## alpha-Al2O3 in R-3c, C on Al's site next to Ga on Al's site, charge 0, spin 1/2, about C1 symmetry, nucleus: Al with 6 O at 1.75 to 2.17 Å, 3.15 Å from the atom with the most spin, mean of 2 alike
DFT-HSE06 results
remark: this charge is never the stable one; the isotropic part lacks core polarization
aluminum-27 A-tensor principal value closest to zero: 12.7 MHz
²⁷Al principal hyperfine constant Aii (middle in magnitude): 12.9 MHz
largest-magnitude principal value of the ²⁷Al hyperfine tensor: 17.0 MHz

## wurtzite AlN in P63mc, Ge on Al's site next to a vacancy of Al, charge +1, spin 3/2, about Cs symmetry, nucleus: Al with 4 N at 1.87 to 1.90 Å, 3.18 Å from the atom with the most spin, mean of 2 alike
DFT-HSE06 results
remark: the isotropic part lacks core polarization
aluminum-27 A-tensor principal value closest to zero: -8.91 MHz
²⁷Al principal hyperfine constant Aii (middle in magnitude): -9.68 MHz
largest-magnitude principal value of the ²⁷Al hyperfine tensor: -10.0 MHz